Computed values

* C54 TiGe2 (No. 70), cell axes in order of increasing length a, b, c: PBEsol (remark: not checked against measurements) product of bulk resistivity and electron mean free path for current along a, with constant mean free path 12.5 ×10⁻¹⁶ Ω m², ρ₀λ product along b (constant mean free path approximation) 14.3 ×10⁻¹⁶ Ω m², product of bulk resistivity and electron mean free path for current along c, with constant mean free path 15.2 ×10⁻¹⁶ Ω m², ρλ averaged over directions at constant λ 13.9 ×10⁻¹⁶ Ω m²
* NiNbB (No. 63), after r2SCAN structural relaxation, unit cell with c < a < b: HSE06 product of bulk resistivity and electron mean free path for current along a, with constant mean free path 15.2 ×10⁻¹⁶ Ω m², ρ₀λ product along b (constant mean free path approximation) 31.6 ×10⁻¹⁶ Ω m², product of bulk resistivity and electron mean free path for current along c, with constant mean free path 17.4 ×10⁻¹⁶ Ω m², resistivity-mean free path product ρλ in the constant-λ approximation (from the orientationally averaged conductivity) 19.4 ×10⁻¹⁶ Ω m²
* Rh2Ta (No. 62), r²SCAN meta-GGA geometry, axes labelled c, a, b from longest to shortest: HSE06 product of bulk resistivity and electron mean free path for current along a, with constant mean free path 35.1 ×10⁻¹⁶ Ω m², ρ₀λ product along b (constant mean free path approximation) 28.6 ×10⁻¹⁶ Ω m², product of bulk resistivity and electron mean free path for current along c, with constant mean free path 20.6 ×10⁻¹⁶ Ω m², resistivity-mean free path product ρλ in the constant-λ approximation (from the orientationally averaged conductivity) 26.8 ×10⁻¹⁶ Ω m²
* fcc Ag: r2SCAN (remark: not checked against measurements) resistivity–mean free path product, constant-λ approximation 8.51 ×10⁻¹⁶ Ω m²
* ZnBaSi (No. 194), r2SCAN-optimized geometry: HSE06 product of bulk resistivity and electron mean free path for current along a, with constant mean free path 62.7 ×10⁻¹⁶ Ω m², product of bulk resistivity and electron mean free path for current along c, with constant mean free path 146 ×10⁻¹⁶ Ω m², resistivity-mean free path product ρλ in the constant-λ approximation (from the orientationally averaged conductivity) 77.4 ×10⁻¹⁶ Ω m²
* PtSbS (P213), r2SCAN structure: HSE06 resistivity–mean free path product, constant-λ approximation 31.2 ×10⁻¹⁶ Ω m²
* LiRuGa2 (Fm-3m): PBEsol (remark: not checked against measurements) resistivity–mean free path product, constant-λ approximation 8.62 ×10⁻¹⁶ Ω m²
* Bi2Pd5 (No. 12), r2SCAN-relaxed structure, b < c < a: HSE06 resistivity-mean free path product ρλ in the constant-λ approximation (from the orientationally averaged conductivity) 18.2 ×10⁻¹⁶ Ω m²
* Ru7Lu4Ge6 (No. 229), r2SCAN-optimized geometry: PBEsol resistivity–mean free path product, constant-λ approximation 23.9 ×10⁻¹⁶ Ω m²
* L12 InMg3: r²SCAN + SOC (remark: not checked against measurements) resistivity–mean free path product, constant-λ approximation 9.83 ×10⁻¹⁶ Ω m²
* GaRhZr (No. 189), r2SCAN-optimized geometry: HSE06 product of bulk resistivity and electron mean free path for current along a, with constant mean free path 27.7 ×10⁻¹⁶ Ω m², product of bulk resistivity and electron mean free path for current along c, with constant mean free path 10.7 ×10⁻¹⁶ Ω m², resistivity-mean free path product ρλ in the constant-λ approximation (from the orientationally averaged conductivity) 18.1 ×10⁻¹⁶ Ω m²
* Sn7Ir5 (No. 107), r2SCAN-optimized geometry: HSE06 product of bulk resistivity and electron mean free path for current along a, with constant mean free path 27.6 ×10⁻¹⁶ Ω m², product of bulk resistivity and electron mean free path for current along c, with constant mean free path 55.1 ×10⁻¹⁶ Ω m², resistivity-mean free path product ρλ in the constant-λ approximation (from the orientationally averaged conductivity) 33.2 ×10⁻¹⁶ Ω m²
* ScZn12 (I4/mmm), r2SCAN structure: LAK product of bulk resistivity and electron mean free path for current along a, with constant mean free path 20.5 ×10⁻¹⁶ Ω m², product of bulk resistivity and electron mean free path for current along c, with constant mean free path 10.8 ×10⁻¹⁶ Ω m², resistivity-mean free path product ρλ in the constant-λ approximation (from the orientationally averaged conductivity) 15.7 ×10⁻¹⁶ Ω m²
* LiLaBi2 (P4/nmm), r2SCAN structure: LAK (remark: without dispersion, so weakly bound layers or chains may lie too far apart) product of bulk resistivity and electron mean free path for current along a, with constant mean free path 18.3 ×10⁻¹⁶ Ω m², product of bulk resistivity and electron mean free path for current along c, with constant mean free path 129 ×10⁻¹⁶ Ω m², resistivity-mean free path product ρλ in the constant-λ approximation (from the orientationally averaged conductivity) 25.6 ×10⁻¹⁶ Ω m²
* Be12Pd (No. 139), r2SCAN-optimized geometry: HSE06 product of bulk resistivity and electron mean free path for current along a, with constant mean free path 26.1 ×10⁻¹⁶ Ω m², product of bulk resistivity and electron mean free path for current along c, with constant mean free path 16.6 ×10⁻¹⁶ Ω m², resistivity-mean free path product ρλ in the constant-λ approximation (from the orientationally averaged conductivity) 21.9 ×10⁻¹⁶ Ω m²
* Au7K4Ge2 (No. 166), r2SCAN-optimized geometry: HSE06 product of bulk resistivity and electron mean free path for current along a, with constant mean free path 62.7 ×10⁻¹⁶ Ω m², product of bulk resistivity and electron mean free path for current along c, with constant mean free path 29.9 ×10⁻¹⁶ Ω m², resistivity-mean free path product ρλ in the constant-λ approximation (from the orientationally averaged conductivity) 45.9 ×10⁻¹⁶ Ω m²
* LiRuIn2 (Fm-3m): RPBE (remark: not checked against measurements) resistivity–mean free path product, constant-λ approximation 10.4 ×10⁻¹⁶ Ω m²
* CsCl-type GaIr (No. 221), r2SCAN-optimized geometry: r2SCAN resistivity–mean free path product, constant-λ approximation 18.5 ×10⁻¹⁶ Ω m²
* Cu2TlS2 (No. 139), r2SCAN-optimized geometry: HSE06 product of bulk resistivity and electron mean free path for current along a, with constant mean free path 16.6 ×10⁻¹⁶ Ω m², product of bulk resistivity and electron mean free path for current along c, with constant mean free path 61.5 ×10⁻¹⁶ Ω m², resistivity-mean free path product ρλ in the constant-λ approximation (from the orientationally averaged conductivity) 21.9 ×10⁻¹⁶ Ω m²
* Ta5B6 (Cmmm), r2SCAN structure, axes a < c < b: r2SCAN product of bulk resistivity and electron mean free path for current along a, with constant mean free path 11.9 ×10⁻¹⁶ Ω m², ρ₀λ product along b (constant mean free path approximation) 13.0 ×10⁻¹⁶ Ω m², product of bulk resistivity and electron mean free path for current along c, with constant mean free path 13.8 ×10⁻¹⁶ Ω m², resistivity-mean free path product ρλ in the constant-λ approximation (from the orientationally averaged conductivity) 12.9 ×10⁻¹⁶ Ω m²
* Nb4BaO6 (No. 123), r2SCAN-optimized geometry: r²SCAN + SOC product of bulk resistivity and electron mean free path for current along a, with constant mean free path 23.5 ×10⁻¹⁶ Ω m², product of bulk resistivity and electron mean free path for current along c, with constant mean free path 26.9 ×10⁻¹⁶ Ω m², resistivity-mean free path product ρλ in the constant-λ approximation (from the orientationally averaged conductivity) 24.6 ×10⁻¹⁶ Ω m²
* LaTiGe3 (P63/mmc), r2SCAN structure: r2SCAN product of bulk resistivity and electron mean free path for current along a, with constant mean free path 33.6 ×10⁻¹⁶ Ω m², product of bulk resistivity and electron mean free path for current along c, with constant mean free path 31.5 ×10⁻¹⁶ Ω m², resistivity-mean free path product ρλ in the constant-λ approximation (from the orientationally averaged conductivity) 32.9 ×10⁻¹⁶ Ω m²
* Ru2CaP2 (No. 139), r2SCAN-optimized geometry: r2SCAN product of bulk resistivity and electron mean free path for current along a, with constant mean free path 21.6 ×10⁻¹⁶ Ω m², product of bulk resistivity and electron mean free path for current along c, with constant mean free path 14.5 ×10⁻¹⁶ Ω m², resistivity-mean free path product ρλ in the constant-λ approximation (from the orientationally averaged conductivity) 18.6 ×10⁻¹⁶ Ω m²
* hexagonal Ti5Si3: HSE06 (remark: not checked against measurements; this method has a lower state, which isn't used) product of bulk resistivity and electron mean free path for current along a, with constant mean free path 28.8 ×10⁻¹⁶ Ω m², product of bulk resistivity and electron mean free path for current along c, with constant mean free path 17.6 ×10⁻¹⁶ Ω m², ρλ averaged over directions at constant λ 23.7 ×10⁻¹⁶ Ω m²
* ZrNiAl-type RuHfP: RPBE (remark: not checked against measurements; the phonons aren't converged; the lattice has imaginary phonons at 295 K in one or more functionals) product of bulk resistivity and electron mean free path for current along a, with constant mean free path 35.3 ×10⁻¹⁶ Ω m², product of bulk resistivity and electron mean free path for current along c, with constant mean free path 7.76 ×10⁻¹⁶ Ω m², ρλ averaged over directions at constant λ 16.2 ×10⁻¹⁶ Ω m²
* AlPdLu (No. 189), r2SCAN-optimized geometry: LAK product of bulk resistivity and electron mean free path for current along a, with constant mean free path 17.0 ×10⁻¹⁶ Ω m², product of bulk resistivity and electron mean free path for current along c, with constant mean free path 7.66 ×10⁻¹⁶ Ω m², resistivity-mean free path product ρλ in the constant-λ approximation (from the orientationally averaged conductivity) 12.1 ×10⁻¹⁶ Ω m²
* B2 CdLu, r2SCAN-optimized geometry: r²SCAN + SOC resistivity–mean free path product, constant-λ approximation 12.5 ×10⁻¹⁶ Ω m²
* PdLi2Sb (No. 216), r2SCAN-optimized geometry: HSE06 resistivity–mean free path product, constant-λ approximation 11.7 ×10⁻¹⁶ Ω m²
* Nb2B3 (No. 63), after r2SCAN structural relaxation, unit cell with c < a < b: r²SCAN + SOC product of bulk resistivity and electron mean free path for current along a, with constant mean free path 10.8 ×10⁻¹⁶ Ω m², ρ₀λ product along b (constant mean free path approximation) 14.6 ×10⁻¹⁶ Ω m², product of bulk resistivity and electron mean free path for current along c, with constant mean free path 8.63 ×10⁻¹⁶ Ω m², resistivity-mean free path product ρλ in the constant-λ approximation (from the orientationally averaged conductivity) 10.8 ×10⁻¹⁶ Ω m²
* triclinic IrTe2 (No. 2), r2SCAN-optimized geometry with lattice parameters a < b < c: PBEsol (remark: without dispersion, so weakly bound layers or chains may lie too far apart) resistivity-mean free path product ρλ in the constant-λ approximation (from the orientationally averaged conductivity) 28.2 ×10⁻¹⁶ Ω m²
* γ-AlTi: LAK (remark: not checked against measurements) product of bulk resistivity and electron mean free path for current along a, with constant mean free path 8.62 ×10⁻¹⁶ Ω m², product of bulk resistivity and electron mean free path for current along c, with constant mean free path 10.5 ×10⁻¹⁶ Ω m², ρλ averaged over directions at constant λ 9.16 ×10⁻¹⁶ Ω m²
* Pt2MoSi3 (No. 26), relaxed using the r2SCAN functional, a the shortest axis and b the longest: HSE06 product of bulk resistivity and electron mean free path for current along a, with constant mean free path 20.7 ×10⁻¹⁶ Ω m², ρ₀λ product along b (constant mean free path approximation) 52.6 ×10⁻¹⁶ Ω m², product of bulk resistivity and electron mean free path for current along c, with constant mean free path 18.9 ×10⁻¹⁶ Ω m², resistivity-mean free path product ρλ in the constant-λ approximation (from the orientationally averaged conductivity) 24.9 ×10⁻¹⁶ Ω m²